Simulation summary

With MACE-MPA-0 (machine-learned potential), we obtain for Y2ScAlO6 [R-3] a mean atomic volume of 11.7 A^3/atom. Calculations on CoNi2Si6(100) surface [I4/mmm] (5.7 Å film) with DFT-r2SCAN (remark: doubtful: it includes the strain energy of another functional's geometry) yield a surface energy γ of 1.75 J/m². With DFT-r2SCAN, we obtain for a neutral Nb vacancy in TiNbC2 [R-3m] (28-atom cell) an electronic DOS in a window of about ±0.4 eV centered on the Fermi energy of 0.243 states/eV per atom. With MACE-MPA-0+D3(BJ) (machine-learned potential), we obtain for Hf3TiSSe7 [Cm] a mean atomic volume of 22.7 A^3/atom. Calculations on MgZn2O3 [P63mc] with DFT-r2SCAN yield a unit-cell parameter a of 3.251 Å and a c lattice constant of 15.48 Å. With DFT-PBE, we obtain for Ge substituting for Si (next to 4 Si and 4 Ti) in C49 TiSi2 [Cmcm] (5% Ge) an electronic DOS in a window of about ±0.4 eV centered on the Fermi energy of 0.302 states/eV per atom. With HSE03, we obtain for monoclinic HfO2(001) surface (10.3 Å film) a CBM depth below vacuum of 3.05 eV. When HfO2 (phase not stated) is measured, the electron affinity is 2.7 eV. Calculations on ordered ZnS0.5Se0.5(10-10) surface [P63mc] (10.3 Å film) with HSE06@PBE yield a theoretical band gap of 2.58 eV.